DFT results

[rev-vdW-DF2] tin incorporated at one Si lattice site 0.4 Å beneath the ZrSi2(021) surface (Si-terminated), c < a < b setting: height of Sn relative to the top atomic plane of the clean surface = 0.08 Å, displacement Δr of Sn from its nominal lattice site = 0.49 Å, Sn–Si nearest-neighbour distance = 2.83 Å, Sn–Zr nearest-neighbour distance = 2.98 Å, q_Bader(Sn) = -0.20 e, maximum atomic displacement d_max in the host = 0.07 Å